DFT results

(101) face of alpha-cristobalite (SiO2) bearing 4.9 silicon-bonded CH3 groups per square nanometer, N atom (in C4H12N2Sn, which has no bond to the surface; bonded to 2 C and Sn; one of 2 alike) of reacted Sn(NMe2)4 (split into C7H21N3Sn (with CH3 from the slab, with no bond to the surface) and C2H6N (on Si)), surface coverage 0.61 nm⁻² by HSE06 ΔSCF on r2SCAN+rVV10 geometries (remark: not checked against measurements; other products may be lower) => N 1s binding energy shift with respect to N bound to 2 C and one Sn in gas-phase TDMASn -1.42 eV
Si3N4 (amorphous, 4.3 NH2 + 4.3 NH per nm²), N atom (in C6H18HfN3; bonded to 2 C and Hf; N-C 1.45 Å, N-Hf 2.02 Å) of the adsorbed product of the step N-H* + Hf(NMe2)4 → N-Hf(NMe2)3* + HNMe2, surface coverage 0.86 nm⁻² by r2SCAN ΔSCF on r2SCAN+rVV10 geometries (remark: not checked against measurements; one small patch, and a learned potential made the glass; the surface is metastable, as it has a lower form; the product may have lower forms) => N 1s binding energy shift relative to N bonded to 2 C and one Hf in gas-phase TDMAH -0.75 eV, initial-state contribution to ΔCEBE(N 1s) w.r.t. N bonded to 2 C and Hf in an isolated Hf(NMe2)4 molecule 0.19 eV, N 1s final-state shift referenced to N bonded to 2 C and Hf in gaseous TDMAHf -0.94 eV